Calculated properties

crystal, space group, method, remark, result
VNb3O8, #21, DFT-PBEsol, -, formation energy -2.60 eV/atom
HgInAsS3, #9, PBE0@PBE, -, theoretical energy gap 2.08 eV
HgCaAs, #194, DFT (LDA), doubtful: it includes the strain energy of another functional's geometry, formation energy -0.61 eV/atom
NbZrC2, #123, DFT-PBE, -, "C13 108.0 GPa; C33 584.0 GPa; C44 171.3 GPa; ν_VRH 0.206; longitudinal sound speed in the polycrystalline material 8.476 km s⁻¹; speed of sound (shear waves, polycrystal) 5.160 km s⁻¹"